Computed values

When gamma-SeO2 is calculated with HSE06, on the structure from r2SCAN+rVV10, of the electrons alone, at long wavelengths, the Δn (HSE06) is 0.314 and the HSE06 refractive index is 1.944. In the lab, SeO2 (P42/mbc) shows a size of the birefringence of 0.03 (at 589 nm) and a refractive index of 1.76 (at 589 nm).